First-principles data

With r²SCAN, we obtain for SrCrSnAs$_2$ [Pbcm] a largest local moment of 2.80 μB, a saturation magnetization of 0.00 T, an absolute spin polarisation at the Fermi level of 0.00 % and an energy of the lowest non-ferromagnetic order relative to the ferromagnetic state of -61 meV per magnetic atom.

Calculations on VAsO$_4$ [Pnma] with r2SCAN+U yield a largest local moment of 1.50 μB, a saturation magnetization of 0.00 T and an energy of the lowest non-ferromagnetic order relative to the ferromagnetic state of -10 meV per magnetic atom.

With r2SCAN+U, we obtain for TiWO$_4$ [P2/m] a largest local moment of 0.86 μB, a saturation magnetization of 0.00 T and an energy of the lowest non-ferromagnetic order relative to the ferromagnetic state of -90 meV per magnetic atom.

Calculations on TaMnSi$_2$ [Cmcm] with r²SCAN yield a largest local moment of 2.53 μB, a saturation magnetization of 0.00 T, an absolute spin polarisation at the Fermi level of 0.00 % and an energy of the lowest non-ferromagnetic order relative to the ferromagnetic state of -31 meV per magnetic atom.